1. A-type lanthanum(III) oxide, complex formed by an oxygen vacancy and lanthanum-site zirconium, charge +2, spin 1/2, on the O site with 4 La at a mean 2.39 Å, about C3v symmetry, nucleus: O with 6 La at 2.59 to 2.82 Å, 2.59 Å from the atom with the most spin, mean of 3 alike: HSE06 site-projected net spin of p character (PAW sphere) 0.004 electrons
2. baddeleyite-type hafnium dioxide, complex formed by the copper interstitial and hafnium-site lanthanum, charge +1, spin 1/2, about C1 symmetry, nucleus: O with 1 Cu at 1.92 Å and 3 Hf at 2.13 to 2.21 Å, 1.92 Å from the atom with the most spin: HSE06 site-projected net spin of p character (PAW sphere) 0.080 electrons